fluorinated (110) face of rutile-phase SnO₂ carrying 9.3 fluorine atoms per square nanometer, top Sn atom (originally bonded to 5 O and 1 F) carrying 4 OCH3 (the surface has 4 F fewer), 1.29 nm² slab cell / r²SCAN+rVV10 (remark: a state may be metastable; sensitive to the slab's thickness) / q_Bader(Sn) 2.48 e / total Bader charge of the ligands -2.35 e / outward atomic displacement of Sn 1.62 Å / minimum bond length of the Sn atom to the surface 2.06 Å / residual coordination number of the Sn atom to the surface 2